We ran DFT-r2SCAN on an unsupported nanowire of diameter 1.08 nm with its axis along [2-1-10], made of trigonal Ta2N (#164) (wire stoichiometry Ta14N7, 21 atoms in the 1D unit cell) and found that its fractional coordination loss 1 − ⟨Z⟩/Z_bulk of the ideal cut (neighbors within 2.61 Å) is 12 % and its fraction of undercoordinated atoms in the ideal bulk-cut structure is 33 %.